Simulation summary

r2SCAN predicts that BaAg3Si [P4/nmm, tetragonal] has a g(EF) of 0.43 per eV per atom.
r2SCAN gives Sc5Se4S [Immm] a g(EF) of 0.60 per eV per atom.
r2SCAN predicts that TaFeAs [Pnma, orthorhombic] has a g(EF) of 0.54 per eV per atom.
r2SCAN predicts that PdAgZn2 [P2/m] has a g(EF) of 0.29 per eV per atom.
r2SCAN predicts that MnB4 [Pnnm, orthorhombic] has a g(EF) of 0.055 per eV per atom.
r2SCAN gives Fe2Rh5Ir2 [P-1, triclinic] a g(EF) of 1.05 per eV per atom.
r²SCAN+rVV10 predicts that MgInBi [F-43m, cubic] has a g(EF) of 0.017 per eV per atom.
r2SCAN predicts that Sr12Pd6Bi [Im-3, cubic] has a g(EF) of 0.60 per eV per atom.
r2SCAN predicts that La2NiPd3Sb4 [P-4m2, tetragonal] has a g(EF) of 0.40 per eV per atom.
r2SCAN gives Mo2Ga4Al3 [C2/m] a g(EF) of 0.38 per eV per atom.
r²SCAN+rVV10 predicts that Tl4SeS2 [Cmcm] has a g(EF) of 0.023 per eV per atom.
r2SCAN gives MgPd2Sb [P63/mmc] a g(EF) of 0.27 per eV per atom.
r2SCAN predicts that Sc4Ru3Pt [R-3m, rhombohedral] has a g(EF) of 0.47 per eV per atom.
r2SCAN gives Sc2ZrSnC [P4/mmm] a g(EF) of 0.52 per eV per atom.
r²SCAN+rVV10 predicts that Y8SnGe3Te4 [R-3m, rhombohedral] has a g(EF) of 0.11 per eV per atom.
r2SCAN gives CaRh2B2 [Fddd, orthorhombic] a g(EF) of 0.16 per eV per atom.
r2SCAN gives Ca4Au3In [Pmm2, orthorhombic] a g(EF) of 0.59 per eV per atom.
r2SCAN gives Sr2Pd6GaAs [R-3m, rhombohedral] a g(EF) of 0.11 per eV per atom.
r2SCAN gives Y5Mg8Cu5 [Pmma, orthorhombic] a g(EF) of 0.76 per eV per atom.
r2SCAN gives Sc5AlSn3 [P63/mcm, hexagonal] a g(EF) of 0.86 per eV per atom.
r2SCAN gives TaCoAs [Pnma, orthorhombic] a g(EF) of 0.40 per eV per atom.
r2SCAN predicts that YNiGa4 [Cmcm, orthorhombic] has a g(EF) of 0.30 per eV per atom.
r²SCAN+rVV10 predicts that In3SnTe4 [I4/mmm, tetragonal] has a g(EF) of 0.39 per eV per atom.
r2SCAN predicts that Ca3NiGa3Ge2 [P-62m, hexagonal] has a g(EF) of 0.27 per eV per atom.
r2SCAN gives Hf2AuSi2 [P4/mbm] a g(EF) of 0.38 per eV per atom.
r2SCAN gives Hf2Ti3Ge4 [P21/c, monoclinic] a g(EF) of 0.60 per eV per atom.
r2SCAN predicts that Ta2FeB2 [Cmmm] has a g(EF) of 0.20 per eV per atom.
r2SCAN predicts that YSi3 [I4/mmm, tetragonal] has a g(EF) of 0.34 per eV per atom.
r2SCAN predicts that Ca2Ag2Zn [P4/mbm, tetragonal] has a g(EF) of 0.53 per eV per atom.
r2SCAN predicts that Y2Ir2Ga3 [C2/m, monoclinic] has a g(EF) of 0.44 per eV per atom.
r2SCAN predicts that NbVMn2 [Fm-3m, cubic] has a g(EF) of 0.61 per eV per atom.
r2SCAN predicts that Sr2ZnGa4Al3 [P-4m2, tetragonal] has a g(EF) of 0.20 per eV per atom.